First-principles data

solid Zn(C12H27N2Si)(Et) (C12H27N2Si has SMILES CC(C)(C)[N-][Si](C)(C)CN1CCCCC1), molecular crystal, SG P-1, 2 f.u./primitive cell by rev-vdW-DF2 -> mean Zn-N bond length 2.064 Å, mean Zn-C bond length 1.970 Å, shortest intermolecular H-H contact 2.20 Å, shortest intermolecular C-H contact 2.90 Å, shortest intermolecular C-C contact 3.69 Å, shortest intermolecular Zn-C contact 3.67 Å